Compound  Space group  Case  Theory  Cell volume per atom [Å³ per atom]
Zn2SSe  Pmn21  +1.6% biaxial strain in the (010) plane  PBE+D3(BJ)  21.4
Al₇NiPt₂Ru₄  P4mm  at 12 GPa  r2SCAN  12.7
Sn3Ge2SiN8  Pm  +0.75% uniaxial strain along [100]  SevenNet-l3i5 (machine-learned potential)  14.4
InGa₂N₃  P3̄m1  -  MACE-MPA-0 (machine-learned potential)  10.8